First-principles data

1. β-Si3N4(0001) with 6.0 NH2 and 6.0 NH per nm², band of the bend of NH bonded to Hf and Si (one mode per cell) at the reacting site after the step N-Hf(NH2)(NEtMe)2* + NH3 → N-Hf(NH2)2(NEtMe)* + HNEtMe (earlier: Hf(NEtMe)4 binds at N-H and loses NEtMe as HNEtMe, then NH3 replaces the grafted group's NEtMe with NH2, releasing HNEtMe), 1.5 nm² cell: GGA-PBEsol (remark: not checked against measurements; the product may have lower forms; rough, from few k-points) IR band intensity per simulation cell (sum over both field directions parallel to the surface) 200 km/mol
2. amorphous InGaZnO_x (In/Ga/Zn molar ratio 5/1/3), In atom (bonded to 5 O; 2.94 Å from the defect) at interstitial H (charge +1; as a hydroxyl; nearest metals In at 2.5 Å, Ga at 2.5 Å, Zn at 2.9 Å, In at 2.9 Å and In at 3.1 Å): HSE06 on r²SCAN geometries (remark: such values missed their lab check, which had only other elements; a learned potential made the glass; includes a lasting rearrangement of the glass) ¹¹⁵In nuclear quadrupole coupling constant (C_Q) -316 MHz
3. O vacancy near the interface of SiO₂ on the polar faces of Al₀.₂₅Ga₀.₇₅N, 3.0 Å into the amorphous SiO2 from interface 1, the metal face, (0001), of Al0.25Ga0.75N against SiO2, total charge 0, reaction: Si-Si + H2O → Si-OH + H-Si: HSE06 hybrid DFT (remark: one path at one site in one model; the molecule starts bonded to another atom; may include a change elsewhere in the stack; not checked against measurements) initial-state energy relative to the isolated neutral site and gas-phase H₂O -1.25 eV
4. wurtzite AlN in P63mc, Ge on Al's site next to Si on Al's site, charge +1, spin 1/2, about Cs symmetry, nucleus: Si with 4 N at 1.72 to 1.80 Å, part of the defect, 3.22 Å from the atom with the most spin: PBEsol on HSE06 geometries (remark: this charge is never the stable one; the isotropic part lacks core polarization) ²⁹Si isotropic hyperfine coupling constant -4.40 MHz, b(²⁹Si) (A∥ = a + 2b) -3.14 MHz
5. interphase-boundary diffusion of Be along coincidence-matched Rh(111)/Al-terminated α-Al₂O₃(0001), 3:1 coincidence cell, rotation angle 30°, Al₂O₃ strained by -2.2% and -2.2%: RPBE (remark: the same calculation in r2SCAN missed its lab check; an idealized interface; the cell's two interfaces act on each other across the thin layer) activation energy for diffusion along [1̄01] (including any defect formation energy) 1.43 eV, activation energy for diffusion along [12̄1] (including any defect formation energy) 1.43 eV, activation energy difference relative to bulk diffusion, along the easiest direction -1.35 eV, Q_gb,min − Q_bulk + E_seg -3.14 eV
6. Ta-terminated (0001) face of θ-TaN, ordered monolayer of the thiol C12H26S (R-SH → RS* + ½ H2, R = dodecyl), surface density 4.48 molecules per nm², 1 in each cell: BEEF-vdW on rev-vdW-DF2 geometries (remark: not checked against measurements; the uncoated surface has a lower, rebuilt form) average reaction energy per adsorbate (uncoated surface and gas as reference, negative = favourable) -3.22 eV
7. α-cristobalite SiO2(101) with 4.9 single silanols per nm², reaction O-H* + BCl3 → O-BCl2* + HCl (first ligand exchange), 1.63 nm² cell: rev-vdW-DF2//r²SCAN+rVV10 (remark: r2SCAN+rVV10 missed its lab check on barriers; a lower path may exist; other bonds change too) activation energy with respect to the adsorbed reactant 0.35 eV, overall barrier height, largest energy difference between any state and a later, higher one, counting desorption 0.40 eV
8. gaseous S(NMe2)2, name: bis(dimethylamido)sulfur: binary-encounter-Bethe (BEB) theory on Hartree-Fock orbitals with an ωB97M-V threshold (remark: not checked against measurements) electron energy at the ionization cross section maximum 74 eV
9. F-decorated V_N near the interface between Si₃N₄ and the polar GaN surfaces, depth 1.5 Å in a-Si₃N₄ from interface 1 with the Ga face (0001) of GaN: HSE06 hybrid DFT (remark: one site in one model; shallow levels aren't counted; the defect moves or rebonds away from this site) equilibrium charge state with E_F = E_VBM of GaN 2 e, q(E_F = E_CBM), GaN 0.00 e
10. HfZrO₄ in Pc, N interstitial (Nᵢ), spin state with total moment 1 μB for defect charge -2 and 0 μB for defect charge -3: HISS (remark: one charge is never the lowest (negative U); the same atoms are lower as another defect) mass-weighted atomic displacement between the relaxed -2 and -3 charge states 3.65 amu^½ Å, largest atomic displacement between the -2 and -3 charge states 0.18 Å
11. gaseous Zn(iPr)2, name: diisopropylzinc: binary-encounter-Bethe (BEB) theory on G0W0 levels//ωB97X-D3(BJ) (remark: not checked against measurements) total ionisation cross section σ_ion for 10 eV electrons 0.323 Å², total ionisation cross section σ_ion for 12 eV electrons 0.975 Å², total ionisation cross section σ_ion for 15 eV electrons 3.19 Å², total ionisation cross section σ_ion for 20 eV electrons 7.90 Å², total ionisation cross section σ_ion for 30 eV electrons 14.6 Å², total ionisation cross section σ_ion for 50 eV electrons 20.1 Å²
12. SiO₂/Si(001) (model 3), Si dangling bond (backed by three Si, a centre of the Pb family) with Sb in place of the Si near the interface, Si side of interface 1, d = 0.9 Å: HISS (remark: one site in one model; shallow levels aren't counted) charge state stable for all Fermi levels in the Si band gap 0.00 e